Calculated properties

Crystal	Symmetry	System	Method	Remark	net magnetization [μB/atom]
CoIr2Mo	Ama2	-	r2SCAN	-	0.34
MnCrS4	P-6m2	1 + 1 superlattice	optB88-vdW	-	0.17
Mn3RhZr4	P4/mmm	-	LDA	doubtful: the result may owe much to the strain of another method's geometry	0.24
OTeU	P4/nmm	-	LDA	-	0.66
CoNiPdInSb	Pmm2	1 + 1 superlattice	PBEsol	-	0.07
MnRh2V	P4/mmm	superlattice with 1/1 periodicity	BLYP	not the ground state	0.84
CoNi3Se2S2	P-42m	2 + 2 superlattice	HSE06	doubtful	0.13
CsS2Tb	R-3m	-	HSE06	-	1.50
Cu4GaInMnZn	P4/mmm	superlattice with 1/1 periodicity	AM05	-	0.42
TaMnO2F4	P4/mmm	1 + 1 superlattice	r2SCAN	-	0.48
O8Si2TiW	Imm2	superlattice with 1/1 periodicity	r2SCAN	-	0.03
ordered Ta0.5Nb0.5Fe2Pt	P4/mmm	superlattice with 1/1 periodicity	r2SCAN	-	0.73